Simulation summary

the gas-phase ion-pair formation e⁻ + CrCpF → CrF⁺ + Cp⁻ + e⁻ was studied in ωB97M-V//ωB97X-D3(BJ) (remark: not checked against measurements), where its thermochemical threshold Eth(0 K) equals 9.41 eV.
A C atom (in C3H7Si; bonded to 3 H and Si) of reacted SiMe3Cl (split into C3H7Si (on Ti), 2 × H (on Ti) and Cl (on Ti)) on bare Ti(0001) (coverage 0.84 per nm²) was studied in PBEsol ΔSCF on r2SCAN+rVV10 geometries (remark: not checked against measurements; other products may be lower), where its C 1s core-level shift relative to C bonded to 3 H and Si in gas-phase SiMe3Cl (adsorbate-free surface's work function added) equals -1.26 eV.